Formula, Symmetry, System, Method, Calculated lowest direct bandgap [eV]
Al3As3In2P2, Imm2, at 6 gigapascals, DFT-HSE06, 1.872